Simulation summary

Task: estimate the HSE result for a (10-10)-oriented surface of hexagonal CoPt2 (P-62m) (12.6 Å thick).
Answer: density of states within about 0.2 eV of the Fermi level 0.314 states/eV per atom, spin polarisation near the Fermi level -28.31 % and largest spin moment on one atom 2.506 μB